| formula | space group | functional | result |
|---|---|---|---|
| Cs2SiSe4 | #12 | r2SCAN+rVV10 | occupation n_5p per Cs atom 6.0; VBM-referenced center of mass of the occupied Cs 5p partial DOS -7.76 eV; occupation n_3p per Si atom 2.3; occupation n_4p per Se atom 4.6; VBM-referenced center of mass of the occupied Se 4p partial DOS -1.83 eV |
| Hg3Te2Se | #44 | r2SCAN+rVV10 | occupation n_5d per Hg atom 10; mean energy of the filled mercury 5d states measured from the Fermi level -7.02 eV; occupation n_5s per Te atom 1.9; mean energy of the filled tellurium 5s states measured from the Fermi level -11.35 eV; occupation n_5p per Te atom 4.8; mean energy of the filled tellurium 5p states measured from the Fermi level -2.46 eV |
| Sn4Au3PdBa2 | #115 | r²SCAN | occupation n_5p per Ba atom 6.0; mean energy of the filled barium 5p states measured from the Fermi level -13.68 eV; occupation n_4d per Pd atom 9.4; mean energy of the filled palladium 4d states measured from the Fermi level -2.90 eV; occupation n_5d per Au atom 9.7; mean energy of the filled gold 5d states measured from the Fermi level -4.93 eV |
| ScZrTi2P2 | I4mm | r²SCAN | occupation n_3d per Sc atom 2.0; mean energy of the filled scandium 3d states measured from the Fermi level -1.93 eV; occupation n_4d per Zr atom 3.3; mean energy of the filled zirconium 4d states measured from the Fermi level -2.16 eV; occupation n_3d per Ti atom 3.0; mean energy of the filled titanium 3d states measured from the Fermi level -1.57 eV |
| TlHg3As2Cl3 | Pbcm | r2SCAN+rVV10 | occupation n_6s per Tl atom 2.0; VBM-referenced center of mass of the occupied Tl 6s partial DOS -3.44 eV; occupation n_6p per Tl atom 0.9; occupation n_5d per Hg atom 9.9; VBM-referenced center of mass of the occupied Hg 5d partial DOS -6.17 eV; occupation n_4s per As atom 1.7 |
| InZn6Y2 | #164 | r²SCAN | occupation n_5p per In atom 3.2; mean energy of the filled indium 5p states measured from the Fermi level -2.91 eV |
| BiGa3Pt4Sr2 | #115 | r²SCAN | occupation n_6s per Bi atom 1.7; mean energy of the filled bismuth 6s states measured from the Fermi level -11.48 eV; occupation n_6p per Bi atom 3.4; mean energy of the filled bismuth 6p states measured from the Fermi level -3.78 eV |
| FeMoNb6 | #139 | r²SCAN | occupation n_4d per Nb atom 4.2; mean energy of the filled niobium 4d states measured from the Fermi level -1.93 eV; occupation n_4d per Mo atom 5.3; mean energy of the filled molybdenum 4d states measured from the Fermi level -2.08 eV; occupation n_3d per Fe atom 6.7; mean energy of the filled iron 3d states measured from the Fermi level -2.12 eV |
| CuMgSi | #129 | r²SCAN | occupation n_3d per Cu atom 9.7; mean energy of the filled copper 3d states measured from the Fermi level -3.84 eV; occupation n_3p per Si atom 3.9; mean energy of the filled silicon 3p states measured from the Fermi level -3.09 eV |
| Ni2Mg3Sc2 | #65 | r²SCAN | occupation n_3d per Sc atom 2.0; mean energy of the filled scandium 3d states measured from the Fermi level -1.97 eV; occupation n_3d per Ni atom 8.9; mean energy of the filled nickel 3d states measured from the Fermi level -2.07 eV |
| CuRh3Hf4 | #139 | r²SCAN | occupation n_5d per Hf atom 2.9; mean energy of the filled hafnium 5d states measured from the Fermi level -2.98 eV; occupation n_4d per Rh atom 8.3; mean energy of the filled rhodium 4d states measured from the Fermi level -3.41 eV; occupation n_3d per Cu atom 9.7; mean energy of the filled copper 3d states measured from the Fermi level -3.54 eV |
| ZrHf2GeO8 | #121 | r²SCAN | occupation n_4p per Ge atom 0.9; VBM-referenced center of mass of the occupied Ge 4p partial DOS -4.32 eV; occupation n_2p per O atom 5.0; VBM-referenced center of mass of the occupied O 2p partial DOS -2.45 eV |
| CuPtNi14 | #38 | r²SCAN | occupation n_3d per Ni atom 8.8; mean energy of the filled nickel 3d states measured from the Fermi level -2.26 eV; occupation n_5d per Pt atom 9.0; mean energy of the filled platinum 5d states measured from the Fermi level -4.28 eV; occupation n_3d per Cu atom 9.7; mean energy of the filled copper 3d states measured from the Fermi level -3.05 eV |
| TaZr2MnO8 | #12 | r2SCAN+U | occupation n_2p per O atom 4.9; VBM-referenced center of mass of the occupied O 2p partial DOS -2.90 eV |
| IrAuF6 | #2 | r2SCAN+rVV10 | occupation n_5d per Au atom 9.3; VBM-referenced center of mass of the occupied Au 5d partial DOS -2.35 eV; occupation n_5d per Ir atom 6.4; VBM-referenced center of mass of the occupied Ir 5d partial DOS -3.58 eV; occupation n_2p per F atom 5.5; VBM-referenced center of mass of the occupied F 2p partial DOS -4.94 eV |
| Ni2La3Si4 | #12 | r²SCAN | occupation n_5d per La atom 2.3; mean energy of the filled lanthanum 5d states measured from the Fermi level -2.37 eV; occupation n_4f per La atom 0.2; mean energy of the filled lanthanum 4f states measured from the Fermi level -1.69 eV; occupation n_3d per Ni atom 8.9; mean energy of the filled nickel 3d states measured from the Fermi level -2.14 eV |
| ZnMnInS4 | Imma | r²SCAN | occupation n_5p per In atom 1.6; occupation n_3p per S atom 4.9; mean energy of the filled sulfur 3p states measured from the Fermi level -3.19 eV |
| GdPt2Ge2 | P4/nmm | r²SCAN | occupation n_5d per Gd atom 2.1; mean energy of the filled gadolinium 5d states measured from the Fermi level -2.87 eV; occupation n_4f per Gd atom 7.1; mean energy of the filled gadolinium 4f states measured from the Fermi level -5.81 eV; occupation n_5d per Pt atom 9.0; mean energy of the filled platinum 5d states measured from the Fermi level -4.12 eV |
| UCs2O2Cl4 | #12 | r2SCAN+rVV10 | occupation n_2p per O atom 4.4; VBM-referenced center of mass of the occupied O 2p partial DOS -2.47 eV; occupation n_3p per Cl atom 5.5; VBM-referenced center of mass of the occupied Cl 3p partial DOS -1.00 eV |
| AgAu2GeSe4 | I222 | r2SCAN+rVV10 | occupation n_4p per Ge atom 2.3; occupation n_4p per Se atom 4.5; mean energy of the filled selenium 4p states measured from the Fermi level -2.79 eV |
| MgRh4Zn5 | C2/m | r²SCAN | occupation n_4d per Rh atom 8.8; mean energy of the filled rhodium 4d states measured from the Fermi level -2.15 eV; occupation n_3d per Zn atom 10; mean energy of the filled zinc 3d states measured from the Fermi level -7.16 eV |
| TiCuGa | Immm | r²SCAN | occupation n_3d per Ti atom 2.9; mean energy of the filled titanium 3d states measured from the Fermi level -1.79 eV; occupation n_3d per Cu atom 9.6; mean energy of the filled copper 3d states measured from the Fermi level -3.55 eV; occupation n_4s per Ga atom 1.2; mean energy of the filled gallium 4s states measured from the Fermi level -7.15 eV |
| HoPm2Cs3S6 | #12 | r2SCAN+rVV10 | occupation n_5p per Cs atom 6.0; VBM-referenced center of mass of the occupied Cs 5p partial DOS -7.89 eV; occupation n_5d per Pm atom 1.8; occupation n_5d per Ho atom 1.8; occupation n_3p per S atom 4.9; VBM-referenced center of mass of the occupied S 3p partial DOS -1.28 eV |
| Ga5Co6Ti | #65 | r²SCAN | occupation n_4p per Ga atom 2.4; mean energy of the filled gallium 4p states measured from the Fermi level -4.42 eV |